With r2SCAN, we obtain for Ga replacing Si (Ga(Si)) (next to 2 Ge, 1 Ir and 5 Ni) in Ni3IrGeSi3 in No. 6 (1 in 12) (remark: doubtful: it includes the strain energy of another functional's geometry) a substitutional energy of 0.2 eV.
Calculations on chalcopyrite-type ZnGeP2 with PBEsol yield a frequency of the highest optical mode at Γ in the computed cell of 385.8 cm⁻¹.
With HSE06@PBE, we obtain for Ga3InSe3S in No. 156 a computed largest spacing between adjacent energy levels near the Fermi level of 1.415 eV and a computed energy gap between occupied and unoccupied states of 1.415 eV.
Calculations on Al5YN6 in No. 12 with r²SCAN+rVV10 yield a formation energy per atom of -1.4 eV atom⁻¹.